Computed values

We ran DFT (LDA) on rhombohedral MgSc<sub>2</sub>MnO<sub>6</sub> (11-20) (#148) (10.5 Å film) and found that its VBM depth below vacuum is 5.72 eV.

We ran PBEsol+D3 on orthorhombic Cd<sub>2</sub>STe (100) (#31) (13.1 Å film) and found that its VBM depth below vacuum is 5.57 eV.

When a (010) thin film of GaAl<sub>2</sub>N<sub>3</sub> (about 14 Å thick ({110} on the underlying cubic axes), with B for the outermost Al) is calculated with DFT-HSE06, the VBM depth below vacuum is 6.52 eV.

When a sheet of Te2As2Se (R-3m) (2 layers) is calculated with r2SCAN+D3(BJ), the VBM depth below vacuum is 4.90 eV.

When monoclinic LaVOSe<sub>2</sub> (010) (#12) (7.8 Å film) is calculated with DFT-r2SCAN, the VBM depth below vacuum is 4.27 eV.

When monoclinic InGaPSb (010) (#8) (8.5 Å film) is calculated with DFT-r2SCAN, the VBM depth below vacuum is 5.12 eV.

We ran DFT-HSE06 on the (010) surface of Li2TaO3 (C2/m) (4.4 Å film) and found that its VBM depth below vacuum is 5.33 eV.

We ran DFT-r2SCAN on monoclinic In<sub>3</sub>Ga<sub>2</sub>P<sub>2</sub>As<sub>3</sub> (010) (#8) (6.2 Å film) and found that its VBM depth below vacuum is 5.28 eV.